{"compound": "SnWS4", "space_group": "P2/m, no. 10", "system": "using the SnWSe4 cell parameters", "method": "LDA (VWN)", "remark": "doubtful", "density of states within about 0.2 eV of the Fermi energy [states/eV per atom]": 0.210}
{"compound": "Cu6AlGe", "space_group": "Pmm2, no. 25", "system": "-1% (100) biaxial strain", "method": "GGA-PBEsol", "density of states within about 0.2 eV of the Fermi energy [states/eV per atom]": 0.275, "strain-induced change in total energy [meV atom⁻¹]": 2.059, "average in-plane normal stress (+ tensile, − compressive) [GPa]": -2.895}
{"compound": "Ag5CuSn2", "space_group": "Pmm2", "system": "+6.75% shear strain between [010] and [100]", "method": "PBE+D3", "density of states within about 0.2 eV of the Fermi energy [states/eV per atom]": 0.288}
{"compound": "B2 CoGa", "space_group": "Pm-3m", "method": "GGA-PBEsol", "density of states within about 0.2 eV of the Fermi energy [states/eV per atom]": 0.630, "avg. Fermi velocity vF [10⁵ m/s]": 2.510, "directionally averaged bare plasma frequency [eV]": 4.103, "ρ0λ averaged over transport directions [10⁻¹⁶ Ω m²]": 14.16}
{"compound": "SbAs", "space_group": "R3m", "system": "+1.5% shear strain between [11-20] and [0001]", "method": "GGA-PBEsol", "density of states within about 0.2 eV of the Fermi energy [states/eV per atom]": 0.075, "strain-induced change in total energy [meV atom⁻¹]": 0.830, "shear stress τ [GPa]": 0.705}
{"compound": "SrPbP", "space_group": "P-6m2, no. 187", "system": "at 6 GPa", "method": "GGA-PBE", "density of states within about 0.2 eV of the Fermi energy [states/eV per atom]": 0.382, "avg. Fermi velocity vF [10⁵ m/s]": 6.250}
{"compound": "MgReSbBi", "space_group": "I4/mmm, no. 139", "system": "using the LiReSbBi cell parameters", "method": "GGA-PBE", "remark": "doubtful", "density of states within about 0.2 eV of the Fermi energy [states/eV per atom]": 0.784}
{"compound": "HfNbS4", "system": "free-standing 2D crystal, isotropic in-plane strain of +1%", "method": "GGA-PBEsol", "density of states within about 0.2 eV of the Fermi energy [states/eV per atom]": 0.403, "strain-induced change in total energy [meV atom⁻¹]": 2.053, "average in-plane stress (tensile positive) [N/m]": 1.040}
{"compound": "Hf3Ti3C4", "space_group": "P3m1, no. 156", "method": "GGA-PBEsol", "remark": "doubtful", "density of states within about 0.2 eV of the Fermi energy [states/eV per atom]": 0.262}
{"compound": "Ta", "space_group": "Fm-3m", "method": "PBEsol+SOC", "density of states within about 0.2 eV of the Fermi energy [states/eV per atom]": 1.289, "avg. Fermi velocity vF [10⁵ m/s]": 5.367}
{"compound": "beta-indium sesquiselenide", "space_group": "R-3m, no. 166", "method": "r2SCAN+rVV10", "remark": "doubtful", "density of states within about 0.2 eV of the Fermi energy [states/eV per atom]": 0.054}
{"compound": "Zr5CN4", "space_group": "C2/m, no. 12", "system": "+0.8% (100) biaxial strain", "method": "GGA-PBEsol", "density of states within about 0.2 eV of the Fermi energy [states/eV per atom]": 0.303, "strain-induced change in total energy [meV atom⁻¹]": 2.362, "average in-plane normal stress (+ tensile, − compressive) [GPa]": 4.038}
{"compound": "ZrTiC2", "space_group": "R-3m, no. 166", "method": "MS2", "density of states within about 0.2 eV of the Fermi energy [states/eV per atom]": 0.138}
{"compound": "tungsten mononitride", "space_group": "P63/mmc, no. 194", "method": "GGA-PBE", "density of states within about 0.2 eV of the Fermi energy [states/eV per atom]": 0.411, "avg. Fermi velocity vF [10⁵ m/s]": 7.864}
{"compound": "CaAl2Ge2", "space_group": "P-3m1, no. 164", "system": "using the CaAl2Si2 cell parameters", "method": "LDA", "density of states within about 0.2 eV of the Fermi energy [states/eV per atom]": 0.119}
{"compound": "cubic perovskite SrNbO3", "space_group": "Pm-3m", "method": "optB86b-vdW", "remark": "doubtful", "density of states within about 0.2 eV of the Fermi energy [states/eV per atom]": 0.252}
{"compound": "TaNbC2", "space_group": "P-6m2", "system": "-0.8% biaxial strain in the (0001) plane", "method": "r2SCAN+SOC", "density of states within about 0.2 eV of the Fermi energy [states/eV per atom]": 0.769, "avg. Fermi velocity vF [10⁵ m/s]": 3.468, "strain-induced change in total energy [meV atom⁻¹]": 3.035, "average in-plane normal stress (+ tensile, − compressive) [GPa]": -5.329}
{"compound": "Ni2CuAl3", "space_group": "P4mm, no. 99", "system": "uniaxially strained by +2.4% along [001]", "method": "GGA-PBE", "density of states within about 0.2 eV of the Fermi energy [states/eV per atom]": 0.347}
{"compound": "Ru", "space_group": "Fm-3m", "method": "AM05", "density of states within about 0.2 eV of the Fermi energy [states/eV per atom]": 1.042, "avg. Fermi velocity vF [10⁵ m/s]": 6.946}
{"compound": "In2Al", "space_group": "I4/mmm", "method": "GGA-PBE", "density of states within about 0.2 eV of the Fermi energy [states/eV per atom]": 0.477}
{"compound": "MoCo2Si", "space_group": "Fm-3m", "system": "on the lattice of CrCo2Si", "method": "GGA-PBEsol", "density of states within about 0.2 eV of the Fermi energy [states/eV per atom]": 1.535, "avg. Fermi velocity vF [10⁵ m/s]": 1.905, "spin polarisation of the electronic states near the Fermi level [%]": -40.94, "maximum local spin moment [μ_B]": 0.580}
{"compound": "Na2BaNBr", "space_group": "P4/mmm, no. 123", "system": "+1% (110) biaxial strain", "method": "GGA-PBEsol", "density of states within about 0.2 eV of the Fermi energy [states/eV per atom]": 0.320, "strain-induced change in total energy [meV atom⁻¹]": 1.009, "average in-plane normal stress (+ tensile, − compressive) [GPa]": 0.676}
{"compound": "FeCoPdNi", "space_group": "Pmmm", "system": "+3% uniaxial strain along [010], other dimensions held", "method": "BLYP", "density of states within about 0.2 eV of the Fermi energy [states/eV per atom]": 0.770, "spin polarisation of the electronic states near the Fermi level [%]": -64.52, "maximum local spin moment [μ_B]": 2.935}
{"compound": "TaTiS2Se2", "space_group": "P-6m2, no. 187", "method": "LAK", "density of states within about 0.2 eV of the Fermi energy [states/eV per atom]": 0.413}
{"compound": "HfCrN2", "space_group": "P-3m1, no. 164", "method": "GGA-PBEsol", "density of states within about 0.2 eV of the Fermi energy [states/eV per atom]": 0.344, "avg. Fermi velocity vF [10⁵ m/s]": 3.439, "spin polarisation of the electronic states near the Fermi level [%]": 30.86, "maximum local spin moment [μ_B]": 2.181}
{"compound": "Zr2RuN3", "space_group": "P-3m1", "method": "MS2", "density of states within about 0.2 eV of the Fermi energy [states/eV per atom]": 0.325}
{"compound": "TaNbTe4", "space_group": "P-6m2, no. 187", "system": "+1% (0001) biaxial strain", "method": "r²SCAN", "density of states within about 0.2 eV of the Fermi energy [states/eV per atom]": 0.936}
{"compound": "ZrSnTe4", "space_group": "P-3m1, no. 164", "method": "rVV10", "density of states within about 0.2 eV of the Fermi energy [states/eV per atom]": 0.410}
{"compound": "ZrMoCN", "space_group": "P3m1, no. 156", "method": "TPSS", "density of states within about 0.2 eV of the Fermi energy [states/eV per atom]": 0.755, "avg. Fermi velocity vF [10⁵ m/s]": 2.850}
{"compound": "HfTiVN3", "space_group": "P3m1, no. 156", "system": "at 4 GPa", "method": "GGA-PBEsol", "density of states within about 0.2 eV of the Fermi energy [states/eV per atom]": 0.482}
{"compound": "rhombohedral LaNiO3", "method": "WC", "density of states within about 0.2 eV of the Fermi energy [states/eV per atom]": 0.365}
{"compound": "Nb2CAs MAX phase", "space_group": "P63/mmc, no. 194", "system": "under biaxial strain of +2.4% in the (0001) plane, other dimensions fixed", "method": "WC", "density of states within about 0.2 eV of the Fermi energy [states/eV per atom]": 0.345}